We ran r2SCAN+rVV10 on an antiparallel bilayer of GaSe-type AlSe in AbbA CbbC stacking (sites labeled bottom to top, uppercase for anions and lowercase for cations) (remark: not checked against measurements) and found that its calculated energy band gap is 1.98 eV.
When the H_i–Ga_Al center in alpha-alumina (charge 0, spin 1/2, about C3 symmetry, nucleus: O with 4 Al at 1.87 to 1.99 Å and 1 H at 2.02 Å, 2.02 Å from the atom with the most spin, mean of 3 alike) is calculated with HSE06 (remark: this charge is never the stable one), the smallest-magnitude principal value of the ¹⁷O hyperfine tensor is -27.1 MHz, the ¹⁷O HFC principal value Aii (second largest in magnitude) is -27.2 MHz, the ¹⁷O A-tensor eigenvalue of largest magnitude is -54.9 MHz and the core-polarization contribution to the ¹⁷O isotropic hyperfine coupling constant is 6.87 MHz.
When the band of the C-H stretch of CH3 bonded to C (the higher in wavenumber of 2 such; one mode per cell) at the reacting site before the step Et* + H* → C2H6 (earlier: C2H6 dissociates at a bond to H) on clean (110) surface of molybdenum (slab model with a cell area of 1.1 nm²) is calculated with rev-vdW-DF2 (remark: such values missed their lab check in r2SCAN+rVV10), the harmonic vibrational wavenumber ν̃ is 2959 1/cm.
We ran ωB97M-V/SMD//B3LYP-D4 on the splitting of SiF3-OH at its Si-O bond by H2PO4⁻ dissolved in water (associative pathway, 3 additional explicit waters, etchant concentration 1 mol/L) (remark: this method missed its lab check; the change with temperature is unreliable) and found that its Gibbs free energy barrier at 80 °C (largest rise from the reactants or any preceding minimum) is 42.9 kJ/mol, its log10 of the pseudo-first-order Eyring rate constant per bond in s⁻¹ at 80 °C and 1 mol/L etchant is 6.5, its Gibbs free energy barrier at 160 °C (largest rise from the reactants or any preceding minimum) is 46.8 kJ/mol and its log10 of the pseudo-first-order Eyring rate constant per bond in s⁻¹ at 160 °C and 1 mol/L etchant is 7.3.
We ran RPBE//rev-vdW-DF2 on Al(C2H5)Cl2 adsorbed on Al/Cu-terminated η2-CuAl(001) (axes b < c < a) (remark: the same calculation in rev-vdW-DF2 missed its lab check) and found that its adsorption energy, with more negative values meaning stronger binding is -1.22 eV and its E_form using solid Al and CH4, HCl and H2 gases as references is -1.72 eV.
We ran HSE06 on Cl on O's site next to Si on Zr's site in monoclinic ZrO2 (space group P21/c) (charge 0, spin 1/2, on the O site with 3 Zr at a mean 2.09 Å, about C1 symmetry, nucleus: Si with 5 O at 1.72 to 1.86 Å and 1 Cl at 2.35 Å, part of the defect, 4.67 Å from the atom with the most spin) (remark: this charge is never the stable one; the isotropic part lacks core polarization) and found that its eigenvalue of A(²⁹Si) closest to zero is -0.07 MHz, its intermediate-magnitude principal value of the ²⁹Si hyperfine tensor is -0.09 MHz and its ²⁹Si principal hyperfine coupling constant of largest magnitude is -0.30 MHz.
We ran LAK ΔSCF on r2SCAN geometries on a metal with a share of the trapped electrons at an O vacancy holding one H (charge -1; with two electrons trapped on metals) in a-InGaZnO4 (cooling rate 3 K/ps) (remark: not checked against measurements; a learned potential made the glass; most sites may ionize in a larger cell; most sites are probably less stable than at charge +1) and found that its 1σ spread of the Zn 2p core-level binding-energy shift over 9 sites where that atom is Zn is 0.19 eV.
We ran RPBE//rev-vdW-DF2 on the reaction SiH2I2* → SiH2I* + I* on Si-terminated IrSi(011) (axes b < a < c) precovered with 19.1 Ir per nm² (1.57 nm² cell) (remark: not checked against measurements; it may split as it lands; the surface itself rearranges; an adsorbed state may be short-lived) and found that its reaction energy for separately adsorbed reactants and products is -1.80 eV.
When the N_O–F_O center in zircon-type ZrSiO4 (charge -1, spin 1/2, about Cs symmetry, nucleus: O with 1 Si at 1.61 Å and 2 Zr at 2.19 to 2.21 Å, 2.21 Å from the atom with the most spin, mean of 2 alike) is calculated with r2SCAN on HSE06 geometries (remark: this charge is never the stable one), the ∫(ρ↑ − ρ↓) dV over the atom's Voronoi cell is 0.034 electrons.
When the reaction Rh(acac)(CO)2* → Rh(acac)(CO)* + CO* on Rh(111) precovered with 6.4 CH3 per nm² (1.57 nm² cell, acac: acetylacetonate) is calculated with RPBE//rev-vdW-DF2 (remark: any barrier to entering the layer is left out), the transition-state energy relative to the gas-phase reactant is -0.04 eV.
We ran rev-vdW-DF2 on a bilayer of H-WSeTe (Se-W-Te from the bottom) in AbA AcA stacking (sites labeled bottom to top, uppercase for anions and lowercase for cations) (remark: not checked against measurements) and found that its potential step (top vacuum minus bottom vacuum) is 1281.3 mV.
We ran PBEsol on rescaled r2SCAN geometries on a free-standing 3.11 nm thick (0001) film of Pt2Al3 (space group P-3m1) (30 atomic layers, both faces Al-terminated and cut 0.97 Å above the next Pt layer) (remark: this method missed its lab check on elements' work functions) and found that its workfunction ϕ is 4.30 eV.
When an O vacancy near the SiO2/GaN interface, polar faces of GaN (6.1 Å into the amorphous SiO2 from interface 1, the Ga face, (0001), of GaN against SiO2, total charge 0, reaction: Si-Si + H2 → Si-H + H-Si) is calculated with HISS (remark: one path at one site in one model; may include a change elsewhere in the stack; not checked against measurements), the forward activation energy is 2.03 eV, the reverse activation energy is 4.06 eV and the total-energy change from initial to final state is -2.03 eV.
When an additional Au atom in carbon-doped oxide (SiCOH) with one methyl per Si atom (charge state 0, averaged over the lowest-energy site in each cell) is calculated with r2SCAN+rVV10 on r2SCAN geometries (remark: not checked against measurements; the glass is a bond-switching model), the formation energy in the Au-rich limit (bulk Au reference) is 2.90 eV and the solution energy relative to a free Au atom is -0.92 eV.
When a C atom (in C2H5; bonded to 3 H and C) of the adsorbed product of the step Ge-H* + ZnEt2 → Ge-Et* + ZnHEt on Ge(100)-(2×1), with one H on each dimer atom (coverage 0.78 per nm²) is calculated with r2SCAN ΔSCF on r2SCAN+rVV10 geometries (remark: the product may have lower forms), the BE(C 1s) relative to E_vac of the surface prior to adsorption (single-line experimental calibration) is 289.32 eV.
When the aqueous cleavage of the Si-Ge bond of SiH(GeH3)F-GeH3 (a cluster model of SiGe) by HF (3 further explicit waters, etchant at 1 mol/L, associative path) is calculated with r2SCAN-D4/SMD//B3LYP-D4 (remark: this method missed its lab check), the Gibbs free energy of the first intermediate (adduct) relative to the separated reactants at 25 °C is 30.6 kJ/mol.